First-principles data

RPBE//rev-vdW-DF2 run on reaction Ru(acac)2(CO)2* + O* → Ru(acac)2(CO)* + CO2* on Ru(10-15), acac: acetylacetonate (remark: this method puts whole depositions too far uphill) finished: reaction energy for separately adsorbed reactants and products = -1.28 eV
optB88-vdW//rev-vdW-DF2 run on reaction Mo(acac)* + O* → Mo(CH3C(O)CC(CH3)O)* + OH* on Mo(110), acac: acetylacetonate (remark: this method puts whole depositions too far uphill) finished: reaction energy for separately adsorbed reactants and products = 0.74 eV
r2SCAN+rVV10//rev-vdW-DF2 run on *CH3CH2CH → *CH3CH2C + *H on RuAl(100) (Al-terminated) (remark: not checked against measurements) finished: reaction energy for separately adsorbed reactants and products = 0.81 eV
RPBE//r2SCAN+rVV10 run on clean Si(001)-2×1, strained by −1.5% in its plane, reaction P (adatom) + Si (top layer) → P (top layer) + Si (adatom) (an adatom's exchange into the top layer), 2.29 nm² cell (remark: not checked against measurements) finished: reaction energy ΔE = -0.09 eV